Calculated properties

With AM05, we obtain for an In atom occupying a Sc lattice site (site 1 of 3) in S8Sc5Y3 (space group R-3m, no. 166) (1/10 substitution) (remark: doubtful: it includes the strain energy of another functional's geometry) a ΔE_sub of 3.26 eV. Calculations on a Hf atom occupying a Ti lattice site in Sb6Ti6Zr (space group P6/mmm, no. 191) (1/12 substitution) with r²SCAN+SOC (remark: doubtful: it includes the strain energy of another functional's geometry) yield a ΔE_sub of 0.35 eV. Calculations on a Sr atom occupying a Rb lattice site in H6PtRb2 (space group Fm-3m, no. 225) (1/16 substitution) with PET-OMat-S (machine-learned potential) yield a ΔE_sub of -0.31 eV. With optB88-vdW, we obtain for a Bi atom occupying a Pd lattice site in B2 InPd (1/16 substitution) (remark: doubtful: it includes the strain energy of another functional's geometry) a ΔE_sub of 2.49 eV. With SOGGA, we obtain for Sn substituting for Al (site 1 of 3) in Hf2CoAl8 (space group Cmmm) (1 in 24) (remark: doubtful: it includes the strain energy of another functional's geometry) a ΔE_sub of 0.69 eV. With r²SCAN+D3(BJ)-ATM+SOC, we obtain for a P atom occupying a S lattice site (site 1 of 2) in In3S2Se2 (space group R3m, no. 160) (1/8 substitution) (remark: doubtful: it includes the strain energy of another functional's geometry) a ΔE_sub of 0.47 eV. Calculations on Pt substituting for Si in Zn2SiO4 (space group I-42d) (1 in 4) with DFT-HSE06 (remark: doubtful: it includes the strain energy of another functional's geometry) yield a ΔE_sub of 11.30 eV. Calculations on a Ge atom occupying a Pb lattice site (14-fold site) in Li8Pb3 (space group C2/m, no. 12) (1/9 substitution) with DFT-r2SCAN yield a ΔE_sub of 0.20 eV. Calculations on Ni substituting for Al (site 3 of 4) in CaY3Al8 (space group R3m) (1 in 32) with DFT-r2SCAN yield a ΔE_sub of 0.12 eV. Calculations on Ga substituting for W (site 1 of 2) in monoclinic WO3 (space group P21/c) (1 in 8) with DFT-PBEsol yield a ΔE_sub of 8.01 eV. Calculations on a Ta atom occupying a Ca lattice site in Ca6Se8Y (space group I4/mmm, no. 139) (1/12 substitution) with DFT-PBEsol yield a ΔE_sub of 2.03 eV. With MS0, we obtain for a Re atom occupying a Hf lattice site (10-fold site) in Hf3Te2 (space group I4/mmm, no. 139) (1/15 substitution) (remark: doubtful: it includes the strain energy of another functional's geometry) a ΔE_sub of 0.53 eV. Calculations on an Ir atom occupying a Si lattice site in CrB-type scandium monosilicide (1/14 substitution) with DFT-PBEsol yield a ΔE_sub of 0.48 eV. With DFT (LDA), we obtain for a Cd atom occupying an Y lattice site in fergusonite yttrium niobate (space group C2/c, no. 15) (1/4 substitution) (remark: doubtful: it includes the strain energy of another functional's geometry) a ΔE_sub of 9.39 eV. With DFT (LDA), we obtain for a Te atom occupying a P lattice site (site 4 of 6) in AsGa7P6 (space group Cm, no. 8) (1/12 substitution) (remark: doubtful: it includes the strain energy of another functional's geometry) a ΔE_sub of 1.43 eV. Calculations on Cu substituting for Pd in MgRh2PdB (space group P2/m) (1 in 6) with r²SCAN+SOC (remark: doubtful: it includes the strain energy of another functional's geometry) yield a ΔE_sub of 0.27 eV. Calculations on an O atom occupying a N lattice site (next to 6 Ta) in N3Ta2V (space group P-6m2, no. 187) (1/12 substitution) with optPBE-vdW (remark: doubtful: it includes the strain energy of another functional's geometry) yield a ΔE_sub of -0.95 eV. With r²SCAN+D3(BJ), we obtain for a Ru atom occupying an In lattice site (next to 4 P) in In4NP3 (space group Amm2, no. 38) (1/16 substitution) (remark: doubtful: it includes the strain energy of another functional's geometry) a ΔE_sub of 0.43 eV. With PET-OMat-S (machine-learned potential), we obtain for a Zn atom occupying an Al lattice site in NiAl (nickel monoaluminide) (space group I41/amd, no. 141) (1/18 substitution) a ΔE_sub of 0.68 eV. Calculations on Zn substituting for Cd (site 4 of 6) in Cd6HgSe7 (space group R3m) (1 in 18) with optB88-vdW (remark: doubtful: it includes the strain energy of another functional's geometry) yield a ΔE_sub of 0.00 eV. With MACE-MPA-0 (machine-learned potential), we obtain for a Te atom occupying a S lattice site (site 1 of 2) in 4H-zinc sulfide (1/16 substitution) a ΔE_sub of 1.23 eV. Calculations on a Cu atom occupying a Cd lattice site in CdCs2S2 (space group Ibam, no. 72) (1/6 substitution) with MACE-MPA-0+D3(BJ) (machine-learned potential) yield a ΔE_sub of 1.50 eV. With DFT-r2SCAN, we obtain for a P atom occupying a Se lattice site (site 1 of 2) in Se2TeZn3 (space group P3m1, no. 156) (1/8 substitution) a ΔE_sub of 1.74 eV. Calculations on a Sb atom occupying a Ta lattice site in Ba2O6RuTa (space group Fm-3m, no. 225) (1/4 substitution) with MACE-MPA-0 (machine-learned potential) yield a ΔE_sub of 6.26 eV.